| compound | symmetry | theory | energy of formation [eV/atom] |
|---|---|---|---|
| tetragonal TiNb4Mo5 | P4/mmm | PET-OMat-S (machine-learned potential) | -0.08 |